Calculated properties

Compound	Symmetry	System	Theory	Remark	Result
Hf₂Pd₃Pt₃	P6₃/mmc, hexagonal	neutral Pt antisite on the Pd site, simulation box of 32 atoms	DFT-PBEsol	-	density of states within about 0.4 eV of the Fermi energy 0.176 states/eV per atom
Co₈HfMg₃	P3m1, trigonal	neutral Co vacancy (site 1 of 4), simulation box of 36 atoms	DFT-PBEsol	-	density of states within about 0.4 eV of the Fermi energy 1.144 states/eV per atom; spin polarization around the Fermi energy -44.74 %; total spin magnetic moment of the cell 25.16 μB; highest spin moment of any atom 1.316 μB
HfZrTiTe6	P3m1	Bi substituting for Hf, 1 in 4	rVV10	-	density of states within about 0.4 eV of the Fermi energy 0.449 states/eV per atom
CuO₃Sr₂	Immm, orthorhombic	Ag replacing Sr, 1 out of 10	r²SCAN+SOC	-	density of states within about 0.4 eV of the Fermi energy 0.100 states/eV per atom
Ge₆Ta₃V₇	P6̄2m, hexagonal	-	DFT-HSE06	-	density of states within about 0.4 eV of the Fermi energy 0.403 states/eV per atom
LaIr2Ge2	P4/nmm	neutral Ge vacancy (5-fold site), 30-atom cell	r²SCAN+SOC	-	density of states within about 0.4 eV of the Fermi energy 0.513 states/eV per atom
Al₄Mo	Cm, monoclinic	-	mBEEF	-	density of states within about 0.4 eV of the Fermi energy 0.335 states/eV per atom
Zr3V2Ge3	P63/mcm	neutral Zr interstitial, 32-atom cell	DFT (LDA)	-	density of states within about 0.4 eV of the Fermi energy 0.652 states/eV per atom
Mg₂NSr₆	Fm3̄m, cubic	neutral Sr vacancy, simulation box of 36 atoms	r²SCAN+SOC	-	density of states within about 0.4 eV of the Fermi energy 0.890 states/eV per atom
AlAu₂Zr	Fm3̄m, cubic	Nb replacing Zr, 1 out of 8	TM	-	density of states within about 0.4 eV of the Fermi energy 0.441 states/eV per atom
AlB₄Cr₂V	Pmmm, orthorhombic	Zr replacing vanadium, 1 out of 4	HISS	-	density of states within about 0.4 eV of the Fermi energy 0.189 states/eV per atom
Al₂BaGa₂Sr	P4mm, tetragonal	neutral Ga vacancy (site 2 of 2), simulation box of 24 atoms	DFT-PBEsol	-	density of states within about 0.4 eV of the Fermi energy 0.481 states/eV per atom
WPt	Pmma	-	vdW-DF2	-	density of states within about 0.4 eV of the Fermi energy 0.703 states/eV per atom
SrPt2As2	P21/c	(010) surface, 8.9 Å film	DFT-PBEsol	doubtful: the cells may differ in a second way, such as a distortion that only some of them made, so their differences needn't come from the stated change	density of states within about 0.4 eV of the Fermi energy 0.466 states/eV per atom
orthorhombic Cu₂GeSe₃	-	-	v2-sregTM	-	density of states within about 0.4 eV of the Fermi energy 0.182 states/eV per atom
C₆Nb₂Si₃W	P3m1, trigonal	Sn replacing C (site 1 of 6), 1 out of 24	DFT-r2SCAN	-	density of states within about 0.4 eV of the Fermi energy 0.290 states/eV per atom
CuMgPtSc	F4̄3m, cubic	neutral Pt vacancy, simulation box of 32 atoms	DFT-HSE06	-	density of states within about 0.4 eV of the Fermi energy 0.484 states/eV per atom
VMoF6	P4/mmm	-	DFT-r2SCAN	doubtful: two programs disagree under PBEsol	density of states within about 0.4 eV of the Fermi energy 0.433 states/eV per atom; spin polarization around the Fermi energy 100 %
La₅Pb₃Se	P6₃/mcm, hexagonal	neutral Se self-interstitial, simulation box of 36 atoms	DFT-HSE06	-	density of states within about 0.4 eV of the Fermi energy 0.484 states/eV per atom
CaCu₂La₂O₆	I4/mmm, tetragonal	-	DFT-PBEsol	-	density of states within about 0.4 eV of the Fermi energy 0.155 states/eV per atom; GH 69.47 GPa; VRH-averaged elastic modulus E 180.0 GPa; elastic modulus C11 293.6 GPa; elastic modulus C12 92.30 GPa; elastic modulus C13 82.42 GPa
Al₄CoCu₂	C2/m, monoclinic	Au replacing Cu, 1 out of 10	DFT-PBEsol	-	density of states within about 0.4 eV of the Fermi energy 0.550 states/eV per atom
Au₇Rh	Fm3̄m, cubic	Ag replacing Au (next to 12 Au), 1 out of 28	HSEsol	-	density of states within about 0.4 eV of the Fermi energy 0.398 states/eV per atom
AgRuScY	P4mm, tetragonal	-	r²SCAN+D3(BJ)-ATM	-	density of states within about 0.4 eV of the Fermi energy 0.518 states/eV per atom
Ge₂IrTi₂	P4/mnc, tetragonal	neutral H at an interstitial site, simulation box of 40 atoms	optB88-vdW	-	density of states within about 0.4 eV of the Fermi energy 0.694 states/eV per atom